DFT results

With rev-vdW-DF2, we obtain for an ordered monolayer of the amine C18H39N (R-NH2 → RNH2*, R = octadecyl) on bare Cu(111) surface (5.21 molecules per nm², 2 per cell) a N_gauche in the tails of 0 per cell, a mean number of adsorbate–substrate bonds of 1 per molecule and an average adsorbate–substrate bond length d(N–Cu) of 2.23 Å.
Calculations on an ordered monolayer of the silanetriol C12H25F3O3Si (O-H* + R-Si(OH)3 → O-Si(OH)2R* + H2O, R = 12,12,12-trifluorododecyl) on hydroxylated (0001) surface of α-Al2O3 with a bridging OH coverage of 15.3 per nm² (3.41 molecules per nm², 2 per cell) with rev-vdW-DF2 (remark: the silanes aren't cross-linked) yield a N_gauche in the tails of 0 per cell, a mean number of adsorbate–substrate bonds of 1 per molecule and an average adsorbate–substrate bond length d(Si–O) of 1.68 Å.
With rev-vdW-DF2, we obtain for an ordered monolayer of the amine C12H27N (R-NH2 → RNH2*, R = dodecyl) on clean (100) facet of TiN (3.2 molecules per nm², 2 per cell) a N_gauche in the tails of 0 per cell, a mean number of adsorbate–substrate bonds of 1 per molecule and an average adsorbate–substrate bond length d(N–Ti) of 2.31 Å.